Simulation summary

Calculations on Sc₈Se in P-62m, No. 189 with DFT-r2SCAN yield a plasma frequency of 2.40 eV, a rms Fermi velocity of 2.17 ×10⁵ m/s, a resistivity times mean free path of 19.8 ×10⁻¹⁶ Ω m², a lowest plasma frequency of 1.49 eV, a highest plasma frequency of 3.59 eV and a resistivity times mean free path along best axis of 9.63 ×10⁻¹⁶ Ω m².